According to PBEsol, the Zr_Bi defect in Bi1 Ga1 O3 (Pcca) (1 in every 8 substituted) has a substitutional energy of -4.1 eV.

According to optB88-vdW, the Bi_S defect (site 2 of 3) in Mo1 S3 Se1 V1 (Pmm2) (1 in every 12 substituted) (remark: doubtful: it includes the strain energy of another functional's geometry) has a substitutional energy of 2.3 eV.

At the BEEF-vdW level, P substituting for As (site 2 of 3) in La2RuNi3As4 (C222) (1 in 12) (remark: doubtful: it includes the strain energy of another functional's geometry) shows a substitutional energy of -0.4 eV.

According to r²SCAN+SOC, the Si_Al defect (next to 2 Al) in Al3 Cu1 Y3 (P-1) (1 in every 12 substituted) (remark: doubtful: it includes the strain energy of another functional's geometry) has a substitutional energy of -1.1 eV.